Computed values

| compound | case | method | remark | result |
|---|---|---|---|---|
| reconstructed amorphous Al2O3 with OH, plus 3.6 HF per nm² | recoil ejection of AlF from the surface, single trajectory, E_recoil = 24.94 eV, AlF with its bridging ligands kicked collectively along the outward normal, 5 Al–O + 1 F–Al bonds to the surface, Al depth 3.63 Å below the top atom, cell area 1.11 nm², 0 K | r²SCAN molecular dynamics | a learned potential made the glass | ejection angle from the surface normal as the AlF(OH) clears the surface 46 deg; in-plane centre-of-mass kinetic energy of the AlF(OH) group as it comes free 1.62 eV; internal kinetic energy of AlF(OH) at the moment of escape 2.82 eV; slab kinetic energy as AlF(OH) clears the surface 3.00 eV; maximum slab-atom displacement d_max as the AlF(OH) clears the surface 1.37 Å |
| H/Si(110) (initially one H atop each surface Si) with 1.6 × 10¹⁴ cm⁻² of added HCl | recoil ejection of Cl from the surface, outermost Cl atom with 1 Cl-Si bond to the surface, 4.276 eV recoil along the outward surface normal, 1.25 nm² cell, 0 K, single trajectory | r²SCAN molecular dynamics | - | ejection angle from the surface normal as the Cl2(SiH) clears the surface 40 deg; in-plane centre-of-mass kinetic energy of the Cl2(SiH) group as it comes free 0.16 eV; internal kinetic energy of Cl2(SiH) at the moment of escape 0.34 eV; slab kinetic energy as Cl2(SiH) clears the surface 0.25 eV; maximum slab-atom displacement d_max as the Cl2(SiH) clears the surface 0.29 Å |
| initially bare monoclinic HfO2(-111), then modified (added HF: 0.8 per nm²) | recoil ejection of HfF from the surface, kick along the outward normal to the group HfF as a whole with ligands that it shared with its neighbours, which has 6 Hf-O and 1 F-Hf bonds to the surface and whose Hf lies 1.71 Å below the highest atom, 1.31 nm² cell at 0 K, one trajectory after a recoil of 16.88 eV | r²SCAN molecular dynamics | may be off, as the trajectory didn't conserve energy well | ejection angle from the surface normal as the HfFO(OH) clears the surface 65 deg; in-plane centre-of-mass kinetic energy of the HfFO(OH) group as it comes free 1.41 eV; internal kinetic energy of HfFO(OH) at the moment of escape 0.76 eV; slab kinetic energy as HfFO(OH) clears the surface 2.32 eV; maximum slab-atom displacement d_max as the HfFO(OH) clears the surface 0.79 Å |